DFT results

intermetallic MgRh3Al2 (P4/mmm, tetragonal) by r²SCAN → unscreened free-electron (Drude) plasma energy 5.22 eV, smallest principal Drude plasma energy ħω_p 4.79 eV, energy of the lowest plasmon mode 19.24 eV, Q_LSP (−ε′/ε″) at 633 nm 0.10, solar absorptance αs (opaque) 42 %, VLT (10 nm film) 28 %
iron rhodium oxide FeRh2O6 (P-31m, trigonal) by r2SCAN+U → local magnetic moment on Fe 3.95 Bohr magnetons, local magnetic moment on Rh -0.58 Bohr magnetons, local magnetic moment on O -0.13 Bohr magnetons
Pt6Sn2B (C2/m) by r²SCAN → V/N 16 Å³/atom
C22H20N4O6 (P-1, triclinic) by r2SCAN+rVV10 → electron effective mass for density of states calculations 2.8 m_e, effective density of states at the conduction band edge at 300 K 1.2e+20 per cm³, energy separation between the two lowest conduction bands 1.14 eV, valence-band hole effective mass 39 m_e, m*_DOS,h 16 m_e, NV (300 K) 1.6e+21 per cm³
strontium bismuth copper sulfide SrBiCuS3 (P21/m, monoclinic) by r2SCAN shifted to the HSE06 gap → real part of the refractive index at 589 nm with the electric field 26° off the a axis 2.86, refractive index at 589 nm for light polarized along b 2.97, n(589 nm) at 39° from c 3.08
calcium copper silicide Ca3Cu2Si4 (C2/m, monoclinic) by r²SCAN → ρλ along the worst axis 51.0 ×10⁻¹⁶ Ω m²
copper nickel telluride CuNiTe4 (C2/m, monoclinic) by r²SCAN → spectral extent of optical hyperbolicity 0.00 eV, avg. Im ε_inter for λ from 800 to 2500 nm 56
copper nickel tin sulfide CuNiSnS4 (Imma, orthorhombic) by r²SCAN → N_3d(EF) of Cu in states/(eV·Cu atom) 0.27, N_3d(EF) of Ni in states/(eV·Ni atom) 0.36, N_5s(EF) of Sn in states/(eV·Sn atom) 0.010, N_5p(EF) of Sn in states/(eV·Sn atom) 0.023, N_3p(EF) of S in states/(eV·S atom) 0.30
HfTa5Nb4 (P4/mmm) by r²SCAN → shear modulus μ 49.9 GPa, elastic modulus 137 GPa, Poisson's ratio ν 0.37, theoretical density 13.1 g/cm^3, bulk modulus 176 GPa, AU 0.17
barium iridium germanide BaIr3Ge2 (P6/mmm, hexagonal) by r²SCAN (remark: metallic, and in good metals electrons carry most of the heat) → Pugh's ratio B/G 1.90, longitudinal acoustic velocity 4.65 km s⁻¹, transverse sound velocity 2.58 km s⁻¹, average acoustic velocity 2.88 km s⁻¹, Debye temperature TD 324 K, minimum phonon thermal conductivity 0.78 W m⁻¹ K⁻¹
nickel platinum telluride NiPt5Te12 (C2/m, monoclinic) by HSE06 → largest unsigned sphere-projected magnetic moment among nickel sites 1.01 Bohr magnetons
Pr3Os (Pnma) by r²SCAN → minimum Pr–Os interatomic distance 2.85 angstrom
hafnium iron germanide Hf3FeGe3 (C2/m, monoclinic) by r²SCAN → V/N 17 Å³/atom
Nb2PtSe6 (C2/m) by r2SCAN+rVV10 → n(Pt 5d) per atom summed over filled states 8.4, EF-referenced center of mass of the occupied Pt 5d partial DOS -3.95 eV, n(Nb 4d) per atom summed over filled states 4.0, EF-referenced center of mass of the occupied Nb 4d partial DOS -2.88 eV, n(Se 4p) per atom summed over filled states 4.3, EF-referenced center of mass of the occupied Se 4p partial DOS -3.14 eV
BaAu2 (P6/mmm) by HSE06 → computed electronic band gap 0.0 eV
intermetallic Hf3Fe2Ru (P4/mmm, tetragonal) by r²SCAN → log-log slope of magnetic moment versus volume 3.29, bulk modulus 173 GPa